Q: What does r2SCAN meta-GGA give for Y2Pd4In3 in Cmce, #64?
A: The EFG Vzz (Y) is 6.30 ×10²¹ V/m² and the η of the EFG at Y is 0.10.

Task: estimate the r2SCAN+U result for MnP4O12 in P2_1/c, #14.
Answer: EFG Vzz (Mn) -1.72 ×10²¹ V/m², η of the EFG at Mn 0.78, abs(CQ) for Mn 13.7 MHz and maximum manganese nuclear quadrupole resonance (NQR) frequency 3.76 MHz

Task: estimate the r2SCAN+rVV10 result for ordered K1.5Na0.5ThTe3 in C2/m, #12.
Answer: EFG Vzz (Na) 0.48 ×10²¹ V/m², η of the EFG at Na 0.10, abs(CQ) for Na 1.21 MHz, maximum sodium nuclear quadrupole resonance (NQR) frequency 0.605 MHz, EFG Vzz (Th) 7.65 ×10²¹ V/m² and η of the EFG at Th 0.99

Task: estimate the r2SCAN meta-GGA result for CuAl in Pmma, #51.
Answer: EFG Vzz (Cu) -0.53 ×10²¹ V/m², η of the EFG at Cu 0.57, abs(CQ) for Cu 2.83 MHz, maximum copper nuclear quadrupole resonance (NQR) frequency 1.49 MHz, EFG Vzz (Al) -0.42 ×10²¹ V/m² and η of the EFG at Al 0.71

Q: What does r2SCAN+rVV10 give for SrYBi in I4/mmm, #139?
A: The EFG Vzz (Bi) is -0.86 ×10²¹ V/m², the η of the EFG at Bi is 0.00, the abs(CQ) for Bi is 8.78 MHz and the maximum bismuth nuclear quadrupole resonance (NQR) frequency is 1.46 MHz.

Task: estimate the r2SCAN meta-GGA result for SrIrSn5 in P4/mmm, #123.
Answer: EFG Vzz (Sr) 2.95 ×10²¹ V/m², η of the EFG at Sr 0.00, abs(CQ) for Sr 21.8 MHz and maximum strontium nuclear quadrupole resonance (NQR) frequency 3.63 MHz

Task: estimate the r2SCAN+rVV10 result for C15H10BrFO3S in P-1.
Answer: EFG Vzz (S) 1.40 ×10²¹ V/m², η of the EFG at S 0.40, abs(CQ) for S 2.35 MHz, maximum sulfur nuclear quadrupole resonance (NQR) frequency 1.21 MHz, EFG Vzz (Br) 74.5 ×10²¹ V/m² and η of the EFG at Br 0.08

Task: estimate the r2SCAN meta-GGA result for K2OsO2(OH)4 in I4/mmm.
Answer: EFG Vzz (K) 0.60 ×10²¹ V/m², η of the EFG at K 0.00, abs(CQ) for K 0.875 MHz, maximum potassium nuclear quadrupole resonance (NQR) frequency 0.437 MHz, EFG Vzz (H) 4.56 ×10²¹ V/m² and η of the EFG at H 0.02

Task: estimate the r2SCAN+rVV10 result for Ba3AlAs3 in Pnma, #62.
Answer: EFG Vzz (Al) -1.58 ×10²¹ V/m², η of the EFG at Al 0.31, abs(CQ) for Al 5.60 MHz and maximum aluminum nuclear quadrupole resonance (NQR) frequency 1.65 MHz

Task: estimate the r2SCAN+rVV10 result for Al2Te2Se in Imm2, #44.
Answer: EFG Vzz (Al) -1.90 ×10²¹ V/m², η of the EFG at Al 0.05, abs(CQ) for Al 6.75 MHz, maximum aluminum nuclear quadrupole resonance (NQR) frequency 2.02 MHz, EFG Vzz (Te) -23.7 ×10²¹ V/m² and η of the EFG at Te 0.12

Q: What does r2SCAN meta-GGA give for Sc4C2BiP in P-6m2, #187?
A: The EFG Vzz (P) is -3.73 ×10²¹ V/m² and the η of the EFG at P is 0.00.

Q: What does r2SCAN meta-GGA give for Mg3Rh2In in Cmmm, #65?
A: The EFG Vzz (Rh) is -1.64 ×10²¹ V/m², the η of the EFG at Rh is 0.81, the EFG Vzz (In) is -13.5 ×10²¹ V/m², the η of the EFG at In is 0.50, the abs(CQ) for In is 252 MHz and the maximum indium nuclear quadrupole resonance (NQR) frequency is 41.2 MHz.